Relaxed structures from a DFT study of interstitial H in amorphous In-Sn oxide (In:Sn = 5:1)

They can include metastable forms and reference structures, such as a clean host or a free molecule. Learned potentials proposed many of the starting structures, and made any amorphous part.

A periodic cell (HIn50O95Sn10, charge -1), relaxed in r2SCAN:
156
Lattice="12.6309 0 0 0 12.6309 0 0 0 12.6309" pbc="T T T"
In 5.129 1.76 0.052
In 6.751 4.704 0.097
In 10.057 11.191 0.051
O 6.708 0.471 0.432
O 1.717 3.943 0.623
O 4.472 10.986 0.625
O 8.347 3.551 0.836
O 10.741 8.627 0.849
In 6.647 11 1.009
O 6.305 8.781 1.084
O 8.587 10.282 1.116
O 11.673 11.67 1.231
O 7.522 6.295 1.298
In 8.564 8.168 1.298
O 9.646 0.751 1.453
In 3.825 4.241 1.491
In 9.538 5.075 1.52
O 0.706 6.336 1.535
O 4.326 6.456 1.507
In 11.431 1.825 1.576
O 3.947 2.129 1.679
O 5.865 3.82 1.81
In 2.496 7.551 1.849
O 1.514 11.518 2.031
O 11.245 3.861 2.138
In 2.555 0.785 2.15
In 11.787 7.548 2.376
In 3.408 10.212 2.441
O 0.766 1.927 2.59
In 0.678 4.323 2.566
O 9.95 6.816 2.591
In 5.974 7.396 2.878
Sn 12.297 11.054 2.985
O 0.143 9.18 3.128
O 7.371 11.595 3.145
O 3.978 12.176 3.215
O 2.657 4.487 3.258
O 7.872 8.277 3.345
In 9.097 0.379 3.473
O 8.716 4.817 3.529
In 6.804 3.932 3.561
O 4.988 9.124 3.565
O 11.001 1.544 3.788
O 10.379 11.274 3.841
O 8.147 2.203 3.871
O 2.724 7.308 3.922
O 5.43 5.673 3.98
In 8.661 9.994 4.234
O 12.549 6.673 4.283
In 10.082 3.466 4.35
O 2.491 10.001 4.38
In 5.888 12.36 4.364
In 8.995 6.728 4.521
O 0.391 12.187 4.487
Sn 0.285 1.715 4.601
O 12.514 3.744 4.611
Sn 3.453 5.607 4.744
O 2.323 1.441 4.845
In 1.129 8.376 4.908
O 10.071 8.516 4.997
In 2.688 11.951 5.011
O 5.637 1.655 5.115
In 4.252 9.025 5.501
O 8.022 0.158 5.606
O 7.139 4.01 5.643
O 10.294 5.378 5.715
O 4.674 11.318 5.68
O 7.293 7.002 5.791
Sn 12.417 5.412 5.876
Sn 7.559 2.097 5.964
O 7.646 10.194 6.016
In 3.796 2.289 6.149
O 9.581 2.538 6.138
O 4.255 4.26 6.052
O 1.811 5.628 6.08
O 4.37 6.873 6.166
O 12.592 9.678 6.153
In 11.908 11.719 6.24
O 12.312 1.184 6.492
In 6.012 5.503 6.476
O 2.44 8.63 6.658
Sn 10.829 8.747 6.827
O 10.256 10.788 6.926
O 2.285 11.888 7.039
O 12.09 7.06 7.102
In 7.36 8.545 7.185
O 5.305 9.305 7.361
In 8.329 11.724 7.378
O 11.983 4.188 7.476
In 2.753 6.767 7.635
O 9.278 7.679 7.646
O 4.451 1.077 7.701
In 10.784 2.298 7.745
O 2.187 2.588 7.729
In 4.764 11.659 7.717
In 9.685 5.575 7.76
O 7.388 2.008 7.946
In 1.54 10.1 7.915
In 1.197 0.749 8.177
O 7.438 5.368 8.249
O 0.033 11.566 8.302
O 6.631 11.881 8.612
O 11.599 8.996 8.747
O 10.121 0.425 8.772
O 9.571 3.734 8.896
In 0.902 3.834 8.902
O 1.347 5.862 8.946
O 8.812 10.327 8.892
O 4.258 6.725 9.071
Sn 12.537 7.244 9.126
O 1.665 8.456 9.194
O 3.609 10.691 9.197
O 12.281 1.949 9.302
Sn 7.385 3.434 9.31
O 5.323 3.772 9.311
In 4.691 8.791 9.284
In 10.858 10.89 9.292
In 3.921 2.143 9.371
O 6.838 8.391 9.362
O 10.756 6.293 9.64
O 2.198 0.844 10.013
In 7.38 6.495 10.071
O 2.621 3.578 10.328
In 6.944 0.049 10.494
In 4.071 5.152 10.532
Sn 8.113 9.545 10.54
Sn 10.937 1.012 10.613
O 4.834 0.673 10.841
In 10.425 4.449 10.806
O 7.214 2.091 10.857
O 12.621 4.134 10.896
O 8.053 4.702 10.872
O 11.719 11.84 11.037
In 3.267 11.895 10.97
O 10.081 9.76 11.082
O 0.1 7.49 11.211
In 2.063 8.513 11.267
O 4.165 8.993 11.307
O 5.79 6.177 11.382
O 6.824 10.745 11.401
O 9.13 12.625 11.372
O 10.135 2.542 11.546
O 8.434 7.756 11.47
In 10.634 7.7 11.617
O 1.792 10.54 11.607
In 1.486 2.412 11.724
O 2.709 6.506 11.758
O 4.766 3.803 12.147
In 0.808 5.593 12.13
O 12.386 1.37 12.363
O 10.672 5.732 12.454
O 2.398 0.621 12.608
In 8.456 1.696 12.624
In 5.038 7.648 12.573
H 4.442 10.249 12.606
In 0.658 11.966 12.567

A periodic cell (HIn50O95Sn10, charge -1), relaxed in HSE06:
156
Lattice="12.6309 0 0 0 12.6309 0 0 0 12.6309" pbc="T T T"
In 5.136 1.754 0.004
H 4.432 10.277 0.004
In 6.763 4.723 0.105
In 10.016 11.241 0.053
O 6.713 0.469 0.389
O 1.732 3.951 0.625
O 4.499 10.969 0.689
O 8.353 3.56 0.83
O 10.711 8.553 0.87
In 6.649 10.99 0.999
O 6.297 8.748 1.087
O 8.569 10.27 1.083
O 11.67 11.601 1.196
O 7.59 6.288 1.283
In 8.581 8.164 1.317
O 9.655 0.764 1.438
In 3.842 4.225 1.49
In 9.558 5.077 1.522
O 0.713 6.337 1.547
O 4.329 6.457 1.495
In 11.43 1.849 1.578
O 3.946 2.109 1.62
O 5.87 3.848 1.824
In 2.509 7.524 1.878
O 1.491 11.525 2.031
In 2.546 0.776 2.111
O 11.285 3.873 2.093
In 11.8 7.54 2.402
In 3.382 10.199 2.449
O 0.769 1.919 2.6
In 0.695 4.303 2.562
O 9.985 6.784 2.641
In 5.97 7.428 2.879
Sn 12.253 11.056 2.975
O 7.335 11.602 3.146
O 2.67 4.51 3.24
O 0.101 9.194 3.164
O 3.946 12.181 3.218
O 7.885 8.279 3.347
In 9.079 0.382 3.459
In 6.838 3.956 3.542
O 8.75 4.801 3.538
O 4.979 9.13 3.591
O 10.307 11.258 3.725
O 10.985 1.575 3.778
O 8.122 2.187 3.874
O 2.731 7.303 3.947
O 5.441 5.709 3.978
In 8.667 9.991 4.249
O 12.564 6.692 4.32
In 10.082 3.463 4.384
O 2.485 10.001 4.383
In 5.85 12.343 4.351
In 9.024 6.728 4.534
O 0.322 12.193 4.46
Sn 0.264 1.706 4.603
O 12.507 3.745 4.606
Sn 3.462 5.602 4.745
O 2.295 1.445 4.867
In 1.137 8.386 4.919
O 10.063 8.523 5.035
In 2.672 11.959 4.981
O 5.625 1.588 5.177
In 4.243 9.016 5.512
O 8.058 0.161 5.625
O 7.112 3.986 5.609
O 10.302 5.376 5.74
O 4.632 11.325 5.699
O 7.326 6.99 5.798
Sn 12.425 5.412 5.886
Sn 7.549 2.083 5.954
O 4.265 4.229 6.005
O 7.703 10.201 6.05
O 1.822 5.618 6.081
In 3.784 2.269 6.156
O 9.559 2.552 6.153
O 4.38 6.849 6.183
O 12.627 9.629 6.212
In 12.099 11.69 6.347
In 6.026 5.497 6.434
O 12.306 1.193 6.5
O 2.473 8.626 6.679
Sn 10.841 8.754 6.849
O 10.356 10.81 6.92
O 1.967 11.89 6.891
O 12.078 7.044 7.121
In 7.385 8.538 7.174
O 5.334 9.311 7.352
In 8.45 11.737 7.377
O 12.017 4.17 7.468
In 2.753 6.751 7.63
O 4.305 0.981 7.707
In 10.786 2.318 7.737
O 9.284 7.682 7.653
In 4.92 11.636 7.71
O 2.197 2.612 7.761
In 9.678 5.593 7.772
O 7.318 2.069 7.921
In 1.596 10.103 7.949
In 1.185 0.782 8.184
O 7.41 5.375 8.25
O 0.067 11.542 8.444
O 6.733 11.928 8.603
O 10.122 0.45 8.759
O 11.569 8.961 8.777
In 0.904 3.847 8.92
O 9.565 3.757 8.886
O 1.346 5.868 8.94
O 8.871 10.332 8.901
O 4.228 6.733 9.088
Sn 12.534 7.235 9.13
O 3.598 10.71 9.097
O 1.647 8.457 9.205
O 12.271 1.964 9.305
Sn 7.361 3.449 9.308
O 5.293 3.759 9.322
O 6.843 8.403 9.346
In 4.697 8.779 9.263
In 10.896 10.86 9.34
In 3.901 2.143 9.354
O 10.771 6.275 9.635
O 2.184 0.863 9.999
In 7.356 6.501 10.067
O 2.624 3.575 10.357
In 6.96 0.047 10.514
In 4.077 5.146 10.545
Sn 8.139 9.54 10.523
Sn 10.923 1.02 10.589
O 4.819 0.646 10.819
O 7.202 2.091 10.842
In 10.431 4.451 10.794
O 0.002 4.152 10.909
O 8.013 4.702 10.856
In 3.224 11.909 10.894
O 10.082 9.77 11.125
O 11.689 11.873 11.063
O 0.097 7.484 11.215
In 2.058 8.519 11.256
O 4.158 9.01 11.273
O 9.117 0.019 11.362
O 5.779 6.199 11.392
O 8.454 7.751 11.408
O 6.849 10.733 11.379
O 10.129 2.546 11.508
In 10.632 7.69 11.623
O 1.798 10.552 11.586
In 1.47 2.424 11.74
O 2.707 6.527 11.759
In 0.825 5.602 12.141
O 4.799 3.807 12.156
O 12.38 1.384 12.38
O 10.641 5.723 12.434
O 2.37 0.611 12.581
In 8.459 1.718 12.61
In 5.003 7.668 12.565
In 0.645 11.965 12.562

A periodic cell (In50O95Sn10), relaxed in r2SCAN:
155
Lattice="12.6309 0 0 0 12.6309 0 0 0 12.6309" pbc="T T T"
In 8.423 1.67 0.035
In 6.764 4.63 0.06
In 10.191 11.193 0.12
O 2.579 1.036 0.226
In 4.822 1.476 0.159
O 6.662 0.477 0.402
O 1.716 4.105 0.645
O 4.549 11.085 0.836
O 10.74 8.736 0.883
O 8.255 3.477 0.964
O 7.765 6.287 0.986
O 8.596 10.325 1.06
In 6.665 11.038 1.085
O 11.904 11.821 1.144
O 6.377 8.794 1.153
In 8.544 8.209 1.341
In 3.818 4.159 1.447
O 9.645 0.669 1.464
In 9.514 5.094 1.462
In 11.438 1.732 1.578
O 4.381 6.746 1.568
O 0.351 6.254 1.71
O 5.795 4.401 1.874
O 4.233 2.206 2.04
In 2.355 6.897 1.975
O 11.134 3.787 2.122
O 1.718 11.664 2.08
In 2.638 0.982 2.396
In 0.562 4.264 2.56
O 9.905 6.844 2.585
In 11.673 7.721 2.558
In 3.548 10.524 2.603
O 0.781 2.035 2.659
Sn 12.495 11.163 2.903
In 5.865 7.553 2.989
O 0.333 9.258 2.975
O 2.592 4.862 3.092
O 7.411 11.601 3.208
O 7.825 8.305 3.381
In 9.124 0.392 3.503
In 6.798 3.957 3.52
O 8.682 4.87 3.498
O 4.047 12.378 3.482
O 4.998 9.327 3.643
O 11.014 1.552 3.796
O 8.108 2.23 3.833
O 10.523 11.304 3.848
O 2.784 7.457 3.915
O 5.411 5.823 4.108
In 10.069 3.507 4.259
In 8.684 10.041 4.268
O 12.55 6.845 4.368
O 2.516 10.134 4.442
In 8.936 6.755 4.519
O 0.464 12.265 4.498
O 12.487 3.82 4.598
In 5.981 12.319 4.556
Sn 0.274 1.779 4.67
Sn 3.444 5.689 4.795
O 2.322 1.553 4.925
In 1.163 8.502 4.877
O 10.096 8.543 4.914
In 2.706 12.058 5.212
O 5.659 1.619 5.292
O 8.132 0.212 5.591
O 7.102 4.057 5.604
In 4.239 9.11 5.586
O 10.277 5.445 5.686
O 7.299 7.083 5.848
O 4.671 11.335 5.836
Sn 7.577 2.152 5.932
Sn 12.382 5.481 5.873
O 4.23 4.285 6.036
O 7.593 10.294 6.007
O 9.581 2.655 6.08
O 1.789 5.638 6.067
O 12.555 9.753 6.083
In 11.763 11.771 6.098
O 4.306 6.926 6.249
In 3.827 2.319 6.314
In 6.003 5.574 6.435
O 12.247 1.198 6.498
O 2.386 8.662 6.678
Sn 10.824 8.776 6.771
O 10.185 10.782 6.873
O 12.096 7.12 7.094
In 7.406 8.652 7.236
O 2.309 11.863 7.243
O 11.972 4.226 7.45
O 5.33 9.266 7.388
In 8.338 11.832 7.426
O 9.301 7.705 7.594
In 10.736 2.317 7.701
In 9.624 5.584 7.719
In 2.653 6.785 7.663
O 4.413 1.053 7.838
O 2.12 2.511 7.81
O 7.5 1.962 7.901
In 1.336 10.079 7.875
In 4.753 11.644 7.874
O 12.535 11.606 8.214
In 1.099 0.711 8.346
O 7.397 5.353 8.264
O 11.625 9.065 8.685
O 6.663 11.908 8.664
O 10.024 0.393 8.751
O 8.753 10.243 8.83
O 9.549 3.734 8.869
In 0.875 3.854 8.891
O 1.263 5.897 8.974
O 4.137 6.612 9.129
Sn 12.433 7.256 9.116
O 1.625 8.49 9.211
In 4.659 8.647 9.247
O 12.139 2.006 9.288
Sn 7.413 3.376 9.274
O 5.345 3.541 9.265
In 10.8 10.914 9.279
O 6.797 8.352 9.403
O 3.789 10.591 9.364
In 3.778 1.921 9.565
O 10.667 6.279 9.593
In 7.416 6.484 10.104
O 1.934 0.923 10.283
O 2.651 3.642 10.297
In 4.284 4.926 10.403
In 6.928 0.074 10.549
Sn 8.055 9.605 10.541
Sn 10.859 1.019 10.605
O 7.299 2.074 10.821
In 10.41 4.435 10.758
O 4.769 0.445 10.906
O 12.623 4.187 10.904
O 8.055 4.672 10.869
O 11.783 11.905 10.987
O 12.58 7.587 11.149
O 10.044 9.843 11.071
In 1.894 8.617 11.282
O 4.084 8.854 11.291
O 5.738 6.127 11.39
O 8.424 7.819 11.426
O 6.658 10.72 11.392
In 3.999 11.105 11.407
O 9.145 12.592 11.413
O 10.113 2.555 11.589
In 10.551 7.782 11.664
In 1.465 2.602 11.752
O 1.977 10.588 11.829
O 4.766 3.607 12.172
In 0.457 5.717 12.253
In 0.927 12.267 12.311
O 12.423 1.474 12.368
O 10.761 5.747 12.413
O 2.229 6.961 12.479
In 5.165 7.719 12.578
